Compound & Case & Functional & Remark & log10 of the prefactor of the reaction from the adsorbed state in s⁻¹ at 250 °C & log10 of the first-order rate constant for reaction of the adsorbed species, in s⁻¹, at 250 °C \\
\hline
model SiOCH: methylated a-SiO₂, 2.8 Si-CH₃ nm⁻², 1.4 OH nm⁻² & reaction OH* + APTES → C9H22NO3Si* + H2O (APTES = (3-aminopropyl)triethoxysilane), 1.45 nm² cell, gas at 10 Pa & transition-state theory on r²SCAN+rVV10 & this method missed its lab check on sticking probabilities; one patch of a glass that a learned potential made; the slab may have a lower form; with estimated vibrations & 11.1 & -4.1 \\